At the PET-OMAD-S (machine-learned potential) level, LaPtAl3 (I4mm) shows an elastic tensor component C44 of 42.22 GPa, a Poisson's ratio (Hill) of 0.320, a longitudinal wave velocity of the polycrystalline aggregate of 4.442 km/s, a transverse sound velocity vt of the polycrystalline aggregate of 2.287 km/s and a Debye temperature derived from elastic moduli of 281.6 K.

At the GGA-PBEsol level, Cu4CaBaSi4N2 (Cmmm) (remark: doubtful: the cell and its end members may not have kept one structure) shows a mixing energy relative to CaCu2Si2N and BaCu2Si2N in the I4/mmm structure of 17.82 meV/atom.